Computed values

compound  symmetry  system  functional  result
Ag3Sb  Pmm2  -  PBEsol + SOC  superconducting gap 0.17 meV; gap spread 64 %; London penetration depth 40 nm; coherence length 790 nm; Sommerfeld coefficient with phonon enhancement 4.4 mJ/(K² mol of formula units); states of both spins at Fermi level 0.28 per eV per atom
YSiF7  P2_1  at 300 kelvin  r2SCAN meta-GGA  frequency below which heat is carried (50%) 75 cm-1; frequency below which heat is carried (90%) 235 cm-1
Y3AlO6  R-3  -  r2SCAN meta-GGA  highest phonon frequency 678 cm-1; highest longitudinal phonon frequency at gamma 678 cm-1; mean phonon frequency 354 cm-1; Debye temperature of the mean phonon frequency 679 K; widest phonon gap 0 cm-1; zero point energy 65.9 meV/atom
lead borophosphate  P3_121  -  HSE06 hybrid DFT  electronic permittivity 3.32; refractive index 1.82; birefringence 0.035; reflectance below the gap 0.085; electronic polarisability 9.92 Å³ per formula unit